Computed values

Compound, System, Method, Remark, Imaginary vibrational frequency of C in the fixed host (lowest of three modes) [cm⁻¹], Vibrational frequency of C in the fixed host (middle of three modes) [cm⁻¹], Vibrational frequency of C in the fixed host (highest of three modes) [cm⁻¹]
one additional C atom incorporated in an amorphous Ti₄₂C₁₇N₄₁ matrix, "in one cell, at the highest saddle of the easiest endless path, with nearby atoms N 1.37, Ti 2.12, Ti 2.16, Ti 2.68 Å away", r²SCAN, a learned potential made the glass, 35, 594, 762